When a Si dangling bond (backed by three O) with B in place of the Si near the interface of SiO2 on the polar faces of 4H-SiC (4.6 Å into the amorphous SiO2 from interface 1, the Si face, (0001), of 4H-SiC against SiO2) is calculated with DFT-r2SCAN (remark: one site in one model; not checked against measurements), the passivation reaction energy (negative if exothermic) exchanging atoms with α-rhombohedral B and Si (Fermi level at mid-gap of 4H-SiC) is -1.09 eV.